crystal; symmetry; theory; computed band gap [eV]
Fe2OBr4; C2/m; PBE+U; 1.60
lead(IV) sulfide; P-3m1; r2SCAN+rVV10; 0.43